Calculated properties

With r²SCAN, we obtain for dangling bond on a Si atom bonded to three N, near the SiO2/Si3N4 interface (6.8 Å into the amorphous Si3N4 from interface 1, total charge 0, reaction: Si-H → bare Si + H on a nearby anion) (remark: one path at one site in one model; not checked against measurements) a ΔE‡ (forward) of 2.63 eV, an Ea,rev of 0.64 eV and a ΔE = E_final − E_initial of 1.99 eV.

Calculations on Si–Si scission by HF(aq) in SiH3-SiH3 (Si cluster model) (no further explicit waters, etchant at 1 mol/L, direct path with no adduct) with ωB97M-V/C-PCM//B3LYP-D4 (remark: this method missed its lab check; the change with temperature is unreliable) yield a log10 of the pseudo-first-order Eyring rate constant per bond in s⁻¹ at 80 °C and 1 mol/L etchant of -16.0.

Calculations on the reaction SiH3Cl* → SiH3* + Cl* on Si-terminated CoSi2(111) precovered with 2.7 Me-amd per nm² (1.49 nm² cell, Me-amd: N,N'-dimethylacetamidinate) with harmonic transition-state theory on RPBE//rev-vdW-DF2 (remark: the layer has a lower arrangement that the search missed; any barrier to entering the layer is left out; the saddle is mainly another motion than the bond's breaking) yield a log10 of the reactive sticking coefficient at 300 °C, neglecting site blocking by the layer of -19.4.

With r²SCAN, we obtain for As on a Si site at the Si-terminated CoSi2(111)/N-terminated wurtzite AlN(000-1) coincidence interface (substituting for Si 1.0 Å from the interface plane, one solute atom per 1.10 nm², matched at 9:13 surface cells, rotated by 13.9°, AlN strained by 0.7% and 0.7%) (remark: not checked against measurements; an idealized interface, with no sites tried inside the AlN) a segregation energy relative to a substitutional site in bulk CoSi2 (negative = favorable segregation) of 0.31 eV.

With binary-encounter-Bethe (BEB) theory on G0W0 levels//ωB97X-D3(BJ), we obtain for gaseous Hf(NH2)(NMe2)3 (name: amidotris(dimethylamido)hafnium) (remark: not checked against measurements) an electron-impact total ionization cross section (TICS) at 50 eV of 33.1 Å², an electron-impact total ionization cross section (TICS) at 70 eV of 34.8 Å², an electron-impact total ionization cross section (TICS) at 100 eV of 33.7 Å², an electron-impact total ionization cross section (TICS) at 200 eV of 26.6 Å², an electron-impact total ionization cross section (TICS) at 500 eV of 15.5 Å² and an electron-impact total ionization cross section (TICS) at 1000 eV of 9.39 Å².

With rev-vdW-DF2, we obtain for an ordered monolayer of the sulfonic acid C10H5F17O3S (R-SO3H → RSO3* + ½ H2, R = 1H,1H,2H,2H-perfluorodecyl) on pristine Au(111) (remark: not checked against measurements; without the herringbone reconstruction; a small difference, which magnifies errors) a ΔE per added molecule (2.29 → 2.75 molecules/nm², ΔE < 0 favorable) of -1.5 eV and a ΔE per added molecule (2.75 → 3.43 molecules/nm², ΔE < 0 favorable) of -1.1 eV.

With HSE, we obtain for O on S's site next to Ti on Mo's site in 2H-MoS2 in P63/mmc (2H polytype, at the measured lattice, charge 0, Cs symmetry, local vibrational mode: the highest of 4) a harmonic wavenumber of 570 1/cm.

With rev-vdW-DF2//r²SCAN+rVV10, we obtain for the reaction Zn(C2H5)2(g) → ZnC2H5* + C2H5* (dissociative adsorption; ZnC2H5 goes to the N atom and C2H5 to the Al atom) at two bonded surface atoms (bare Al and bare N) on pristine (10-10) facet of AlN (1.23 nm² cell) (remark: not checked against measurements) a ΔE_rxn (separated reactants → product) of -2.48 eV.

Calculations on an O atom (bonded to 3 In and 1 Zn; 3.95 Å from the defect) at an O vacancy holding one H (charge +1; as H on metal; the missing O was bonded to 3 In and 1 Zn; nearest metals Zn at 2.0 Å, In at 2.1 Å, In at 2.2 Å, In at 2.8 Å and In at 3.5 Å) in In-Zn-O in the amorphous phase (In:Zn at. ratio 2:1) with r²SCAN (remark: such values missed their lab check; a learned potential made the glass) yield a ¹⁷O quadrupolar coupling constant C_Q of 3.13 MHz and an asymmetry parameter of the nuclear quadrupole interaction of 0.41.

With r²SCAN, we obtain for Sb at the Σ13 (431)[-111] symmetric tilt grain boundary in bcc Mo (substituting for Mo 1.7 Å from the boundary plane, one solute atom per 1.01 nm²) (remark: this method missed its lab check) an E_seg relative to a substitutional site in bulk Mo (negative if bound) of -0.41 eV.

With rev-vdW-DF2, we obtain for Sb2Te3 (antimony telluride) in R-3m, no. 166 (tetradymite structure) a unit cell dimension a of 4.323 Å and a c lattice constant of 30.561 Å.

With r²SCAN molecular dynamics, we obtain for the recoil ejection of AlCl from the surface of non-crystalline Al2O3 with OH, rearranged, then with added HCl at an areal density of 0.9 nm⁻² (kick along the outward normal to the group fragment of 1 Al and 1 Cl as a whole, which has 4 Al-O bonds to the surface and whose Al lies 2.50 Å below the highest atom, 1.11 nm² cell at 0 K, one trajectory after a recoil of 20.39 eV) (remark: a learned potential made the glass) a greatest force pulling the fragment of 1 Al and 1 Cl back of 7.66 eV/Å, a rise of the fragment of 1 Al and 1 Cl at the greatest force of 1.38 Å, an angle of its flight from the normal (as the fragment of 1 Al and 1 Cl comes clear) of 8 degrees, a kinetic energy of its lateral motion (as the fragment of 1 Al and 1 Cl comes clear) of 0.06 eV, a kinetic energy of its rotation and vibration (as the fragment of 1 Al and 1 Cl comes clear) of 0.13 eV and a kinetic energy of the slab (as the fragment of 1 Al and 1 Cl comes clear) of 2.02 eV.

With r²SCAN on HSE06 geometries, we obtain for a substitutional Mo impurity at the Sn site in rutile tin dioxide in P4_2/mnm, no. 136 (charge +1, spin 1/2, about D2h symmetry, nucleus: Mo with 6 O at 1.94 to 1.99 Å, part of the defect and with the most spin) an atomic spin population (Voronoi partitioning) of 0.814 electrons.

Calculations on the band of the O-H stretch of hydrogen-bonded OH bonded to Si (2 modes per cell) at the reacting site before the step Hf-O-H* + SiH(NMe2)3 → Hf-O-SiH(NMe2)2* + HNMe2 (earlier: HfCl4 binds at O-H and loses Cl as HCl, then H2O replaces the grafted group's Cl with OH, releasing HCl (three times)) on α-cristobalite SiO2(101) with 4.9 single silanols per nm² (1.6 nm² cell) with r²SCAN+rVV10 (remark: such values missed their lab check in r2SCAN+rVV10; rough for a hydrogen-bonded group) yield an anharmonic wavenumber estimated from a Morse potential of 3072 1/cm.

Calculations on a substitutional Cl impurity at the C site next to a substitutional N impurity at the C site in 4H-silicon carbide in P6_3mc, no. 186 (4H polytype, charge -1, spin 1/2, on the hexagonal site of C and the hexagonal site of C, about C1 symmetry, nucleus: C with 4 Si at 1.83 to 1.89 Å, 1.83 Å from the atom with the most spin) with PBEsol on HSE06 geometries (remark: rough, as it's sensitive to the k-mesh) yield an isotropic ¹³C hyperfine coupling constant of 30.0 MHz and a dipolar ¹³C hyperfine coupling constant T (A∥ = a_iso + 2T) of 1.78 MHz.

Calculations on a vacancy of Si next to interstitial H in zinc-blende SiGe in F-43m (an ordered alloy, net spin 2 μB at charge -1 and 1 μB at charge -2) with HSE (remark: the spin is unsure; such values missed their lab check) yield a Franck–Condon relaxation energy in charge state -1 after a vertical transition from charge state -2 of 0.16 eV, a HR factor, q = -1, starting at the q = -2 geometry of 12, a 1D effective phonon energy ħΩ, charge -1, -1/-2 CCD of 14 meV, a Franck–Condon relaxation energy in charge state -2 after a vertical transition from charge state -1 of 0.15 eV, a HR factor, q = -2, starting at the q = -1 geometry of 11 and a 1D effective phonon energy ħΩ, charge -2, -1/-2 CCD of 14 meV.

With r²SCAN, we obtain for an N vacancy near the interface of SiO2 on the polar faces of Al0.25Ga0.75N (3.2 Å into the Al0.25Ga0.75N from interface 2, the N face, (000-1), of Al0.25Ga0.75N against SiO2, at a site bonded to 2 Al + 2 Ga, Fermi level at the VBM of Al0.25Ga0.75N, against N2 molecules) (remark: one site in one model; not checked against measurements) an E_f (q = -1) of 7.70 eV.

With r²SCAN, we obtain for Cl at the (11-24)[1-100] symmetric tilt grain boundary of hcp Ru (substituting on the most open Ru site, one solute atom per 0.65 nm²) (remark: this method missed its lab check) an E_seg relative to a substitutional site in bulk Ru (negative if bound) of -1.77 eV.

Calculations on the reaction AlH3(N(CH3)3)* → AlH2(N(CH3)3)* + H* on Al/Ir-terminated IrAl(110) precovered with 9.8 F per nm² (1.02 nm² cell) with RPBE//rev-vdW-DF2 (remark: the layer has a lower arrangement that the search missed; the surface itself rearranges; counts from the reactant's rearranged layer; the top may be too high, as its layer is in a higher form than the reactant's; the search may have missed a lower arrangement of the layer; may include a further rebuilding of the surface) yield a TS energy vs. gas-phase reactant of -3.38 eV.

Calculations on gaseous Cu(OH)(iPr-amd)⁺ (triplet, cation of: (N,N'-diisopropylacetamidinato)(hydroxo)copper) with r²SCAN-D4//ωB97X-D3(BJ) (remark: the singlet is spin-contaminated, so the true gap is probably about twice this) yield an electronic energy of the singlet state with respect to the triplet state of 0.11 eV.

With HISS, we obtain for interstitial H near the interface of h-BN on monolayer WSe2 (3.3 Å into the h-BN from interface 2, bonded to 1 N at charge +1, bonded to 2 B at charge -1) (remark: one site in one model; a metastable level in HSE06; includes a wider rearrangement of the stack; not converged with the cell's size; the same calculation in HSE06 missed its lab check) an energy separation from the monolayer WSe2 VBM up to the (0/-1) transition level of 0.81 eV.

Calculations on a substitutional C impurity at the N site next to a substitutional Mg impurity at the B site in hexagonal boron nitride (at the measured lattice, charge +1, spin 1/2, about Cs symmetry, nucleus: Mg with 3 N at 2.01 to 2.10 Å and 1 C at 2.10 Å, part of the defect, 2.01 Å from the atom with the most spin) with HSE (remark: the isotropic part lacks core polarization) yield a principal value of A(²⁵Mg) with the lowest magnitude of 5.45 MHz, an intermediate-magnitude principal value of the ²⁵Mg hyperfine tensor of 6.76 MHz and a principal value of A(²⁵Mg) with the greatest magnitude of 7.59 MHz.

Calculations on the elementary step CH3CH2OH* → CH2CH2OH* + H* on Ir(111) precovered with 1.9 cyclopentadienyl groups per nm² (1.61 nm² cell) with RPBE//rev-vdW-DF2 (remark: the layer has a lower arrangement that the search missed; the reactant is unbound in this method, so this means little) yield an Ea from the adsorbed reactant of 1.09 eV.

With DD-PBE0 on HSE06 geometries, we obtain for a substitutional Al impurity at the Hf site next to a substitutional Nb impurity at the Hf site in m-hafnium oxide (charge -1, spin 1/2, about C1 symmetry, nucleus: Hf with 7 O at 2.03 to 2.25 Å, 3.38 Å from the atom with the most spin) (remark: hardly checked against measurements for such a metal; the isotropic part lacks core polarization) a ¹⁷⁷Hf isotropic hyperfine parameter a_iso of 21.7 MHz and an axial part (A∥ − A_iso)/2 of the ¹⁷⁷Hf hyperfine tensor of 0.49 MHz.